## diffusion of the interstitial F along the coincidence interface of Al-terminated θ-CuAl2(001) with O-terminated α-quartz SiO2(0001), matched at 3:5 surface cells, rotated by 15°, SiO2 strained by 3.5% and -0.4%
DFT-r2SCAN results
remark: this method missed its lab check; an idealized interface
E_seg relative to the same defect in bulk CuAl2 (negative = bound): -1.84 eV

## diffusion of the pair of substitutional P and a vacancy on Al sites along the (211) twin boundary in θ-CuAl2
RPBE results
remark: not checked against measurements
E_seg relative to the same defect in bulk CuAl2 (negative = bound): -0.60 eV